We ran r²SCAN+rVV10//rev-vdW-DF2 on BF* → B* + F* on Rh(100) (remark: the same calculation in rev-vdW-DF2 missed its lab check) and found that its activation barrier from the adsorbed reactant is 1.66 eV. We ran r²SCAN+rVV10//rev-vdW-DF2 on the elementary step O2* → 2O* on Ir(111) in the presence of 7.8 CO* per nm² (1.03 nm² cell) (remark: the same calculation in rev-vdW-DF2 missed its lab check on clean surfaces' barriers) and found that its activation barrier from the adsorbed reactant is 0.25 eV, its reverse activation barrier from the separately adsorbed products is 2.58 eV and its energy of the transition state less that on the clean surface, both relative to the gas is 0.27 eV.